crystal & symmetry & system & theory & remark & isotropic ²⁹Si hyperfine coupling a [MHz] & axial ²⁹Si hyperfine coupling b (A∥ = a + 2b) [MHz] \\
\hline
diamond cubic silicon & Fd$\bar{3}$m, No. 227 & $\mathrm{F_{i}}$-$\mathrm{Zn_{Si}}$, charge 0, spin 1/2, about Cs symmetry, nucleus: Si with 4 Si at 2.35 to 2.36 Å, 6.09 Å from the atom with the most spin, mean of 2 alike & DD-PBE0 on HSE06 geometries & the isotropic part lacks core polarization & -8.13 & -3.50 \\